crystal & system & theory & remark & result \\
\hline
NH$_2$/NH-terminated amorphous Si$_3$N$_4$ (4.3 NH$_2$/nm², 4.3 NH/nm²) & reaction [C2H3O2]* + Hf(OiPr)4 → OiPr* + [C2H3O2]Hf(OiPr)3 (Hf(OiPr)4 = tetraisopropoxohafnium) at a full inhibitor layer of acetic acid (bound by AcOH + NH2* → C2H3O2* + NH3; 4.3 per nm²), less one molecule per cell,, 1.16 nm² surface unit cell, gas-phase pressure of 10 Pa & transition-state theory on rev-vdW-DF2//r2SCAN+rVV10 & not checked against measurements; crowded by its periodic images; from a constrained structure, not a true saddle; its edge-sharing tetrahedra may be unusually reactive; one patch of a glass that a learned potential made; the slab has a lower form; with estimated vibrations & lg(k/s⁻¹) for the reaction starting from the adsorbed state, 250 °C -6.4 \\
amorphous SiO2 with 4.1 OH per nm² & reaction O-[C4H12NSi]* + MoOCl4 → O-MoCl4(O[C4H12NSi])* at a full inhibitor layer of bis(dimethylamino)dimethylsilane (bound by SiMe2(NMe2)2 + H* → SiC4H12N* + C2H7N; 2.1 per nm²), 1.45 nm² cell, gas at 10 Pa & transition-state theory on optB88-vdW//r2SCAN+rVV10 & not checked against measurements; one patch of a glass that a learned potential made; the adsorbed precursor is ionized, so this holds only at about one per cell; the slab has a lower form; with estimated vibrations & lg(k/s⁻¹) for the reaction starting from the adsorbed state, 400 °C -4.3 \\
clean (110) surface of tungsten & reaction [C5H14NSi]* + Si2Cl6 → Cl* + [C5H14NSi]Si(SiCl3)Cl2* at a full inhibitor layer of (dimethylamino)trimethylsilane (bound by SiMe3(NMe2) → SiC5H14N* + ½ H2; 2.0 per nm²), 1.48 nm² surface unit cell, gas-phase pressure of 10 Pa & transition-state theory on rev-vdW-DF2//r2SCAN+rVV10 & not checked against measurements; an unconfirmed saddle; with estimated vibrations & lg(k/s⁻¹) for the reaction starting from the adsorbed state, 400 °C 4.1 \\
bare TiN(100) & reaction SiMe(NMe2)3 → C7H20N3Si* + H* (by C-H scission, with the H going to the surface's N; SiMe(NMe2)3 = tris(dimethylamino)(methyl)silane), 1.16 nm² cell, gas at 10 Pa & transition-state theory on optB88-vdW//r2SCAN+rVV10 & r2SCAN+rVV10 missed its lab check on sticking probabilities; with estimated vibrations & lg(k/s⁻¹) for the reaction starting from the adsorbed state, 250 °C 1.3 \\